Calculations on Ni2LiIO6 (R3) with PET-OMat-S (machine-learned potential) yield a bulk modulus of 100 GPa.
With DFT-LDA, we obtain for AlHf4C2As (P-6m2) an energy of formation of -0.89 eV/atom.